First-principles data

Compound	Symmetry	Functional	Formation energy [eV/atom]
tetragonal Fe6CoPd2Ni3	P4mm	PET-OMat-S (machine-learned potential)	-0.03